When glassy SnO$_{2}$–ZnO–In$_{2}$O$_{3}$ (54.1 mol% SnO$_{2}$, 35.4 mol% ZnO, 10.5 mol% In$_{2}$O$_{3}$) is calculated with r2SCAN+rVV10 (remark: a learned potential made the glass), the density (d) is 6.323 g/cm³, the Young's modulus of elasticity is 111.511 GPa, the average cation coordination number is 5.339, the average bond length d$_{avg}$ is 2.072 Å and the formation energy per atom is -1.707 eV/atom.

When glassy Si$_{0.51}$Al$_{0.37}$B$_{0.12}$O$_{1.28}$N$_{0.32}$ is calculated with r2SCAN+rVV10 (remark: a learned potential made the glass), the density (d) is 2.650 g/cm³, the Young's modulus of elasticity is 116.689 GPa, the average cation coordination number is 3.983, the average bond length d$_{avg}$ is 1.694 Å and the formation energy per atom is -2.554 eV/atom.

When melt-quenched amorphous Ti$_{39}$Zr$_{32}$W$_{29}$ (at.%) is calculated with r²SCAN (remark: a learned potential made the glass; some cells are partly ordered), the mass per unit volume is 8.94 g/cm³.

When glassy Sb$_{39}$Se$_{61}$ (at.%) is calculated with r2SCAN+rVV10 (remark: a learned potential made the glass), the mass per unit volume is 5.22 g/cm³.

When melt-quenched amorphous Zr$_{70}$Cu$_{30}$ is calculated with r²SCAN (remark: a learned potential made the glass), the mass per unit volume is 6.97 g/cm³.

We ran r2SCAN+rVV10 on glassy P$_{11}$Te$_{89}$ (at.%) (remark: a learned potential made the glass) and found that its density (d) is 5.511 g/cm³, its Young's modulus of elasticity is 19.141 GPa, its mean coordination number is 2.316, its average bond length d$_{avg}$ is 2.763 Å and its formation energy per atom is 0.144 eV/atom.

We ran r2SCAN+rVV10 on amorphous Si80Ti20 oxide (remark: a learned potential made the glass; the cells have voids) and found that its mass per unit volume is 2.43 g/cm³.

When glassy SnO$_{2}$-In$_{2}$O$_{3}$ (molar ratio 86.4:13.6) is calculated with r2SCAN+rVV10 (remark: a learned potential made the glass), the density (d) is 6.739 g/cm³, the Young's modulus of elasticity is 127.615 GPa, the average cation coordination number is 5.887, the average bond length d$_{avg}$ is 2.091 Å and the formation energy per atom is -1.756 eV/atom.

We ran a learned potential on glassy Ga$_{6}$Ge$_{38}$Se$_{23}$S$_{33}$ (at.%) and found that its mass per unit volume is 3.920 g/cm³, its atomic density (N) is 39.015 atoms/nm³ and its mean coordination number is 2.904.

When glassy In$_{9}$Sb$_{27}$Se$_{54}$S$_{10}$ (at.%) is calculated with r2SCAN+rVV10 (remark: a learned potential made the glass), the mass per unit volume is 5.05 g/cm³.

We ran r2SCAN+rVV10 on amorphous Si63Ge25Zr12 oxide (remark: a learned potential made the glass; the cells have voids) and found that its mass per unit volume is 2.91 g/cm³.

When glassy La$_{2}$O$_{3}$–PbO–HfO$_{2}$–Bi$_{2}$O$_{3}$ (36.8 mol% La$_{2}$O$_{3}$, 27.9 mol% PbO, 25 mol% HfO$_{2}$, 10.3 mol% Bi$_{2}$O$_{3}$) is calculated with r2SCAN+rVV10 (remark: a learned potential made the glass), the mass per unit volume is 7.49 g/cm³.

When glassy HfO$_{2}$–Al$_{2}$O$_{3}$–Sc$_{2}$O$_{3}$–Ta$_{2}$O$_{5}$ (73.4 mol% HfO$_{2}$, 13.3 mol% Al$_{2}$O$_{3}$, 8.2 mol% Sc$_{2}$O$_{3}$, 5.1 mol% Ta$_{2}$O$_{5}$) is calculated with r2SCAN+rVV10 (remark: a learned potential made the glass), the density (d) is 7.743 g/cm³, the Young's modulus of elasticity is 151.839 GPa, the average cation coordination number is 6.005, the average bond length d$_{avg}$ is 2.049 Å and the formation energy per atom is -3.579 eV/atom.

We ran r2SCAN+rVV10 on glassy Ta$_{2}$O$_{5}$–WO$_{3}$ (43.9 mol% Ta$_{2}$O$_{5}$, 56.1 mol% WO$_{3}$) (remark: a learned potential made the glass) and found that its density (d) is 6.674 g/cm³, its Young's modulus of elasticity is 59.912 GPa, its average cation coordination number is 5.367, its average bond length d$_{avg}$ is 1.912 Å and its formation energy per atom is -2.673 eV/atom.

We ran r2SCAN+rVV10 on amorphous Ga37In32Sn31 oxide (remark: a learned potential made the glass) and found that its mass per unit volume is 6.23 g/cm³.

When amorphous Si35Hf34La31 oxynitride with 29% N is calculated with r2SCAN+rVV10 (remark: a learned potential made the glass), the mass per unit volume is 6.41 g/cm³.